ωB97M-V//ωB97X-D3(BJ) run on gas-phase dissociation LaCl3(PMe3)⁺ → LaCl2(PMe3) + Cl⁺ (remark: not checked against measurements) finished: dissociation energy at 0 K = 10.44 eV
ωB97M-V//ωB97X-D3(BJ) run on gas-phase dissociation Ni(CO)2(NCMe)⁺ (rearranged) → Ni(CO)2⁺ + MeCN, NCMe: acetonitrile (remark: not checked against measurements; unsure, as CCSD(T) disagrees; the double hybrid and the other functionals disagree) finished: dissociation energy at 0 K = 1.94 eV